ordered In₀.₂₅Ga₀.₂₅Al₀.₅P₀.₅Sb₀.₅ (space group P2) (+1.2% biaxial strain in the (001) plane) was studied in M06, where its calculated E_g equals 1.3 eV.
Within PBEsol, YAgSe2 (space group C2/m) (-0.5% biaxial strain in the (010) plane) is found to have a calculated E_g of 1.4 eV.